## InGaZnO$_{4}$ in the amorphous phase, mean spectrum of 8 random O atoms, defect-free, melt-quenched sample 3, broadened by 1 eV, energy scale aligned to the experimental peak of ZnO
r2SCAN with half a core hole results
remark: not checked against measurements; a learned potential made the glass
peak cross-section of the O K-edge absorption (1st of 2 peaks): 0.98 Mb
peak cross-section of the O K-edge absorption (2nd of 2 peaks): 0.95 Mb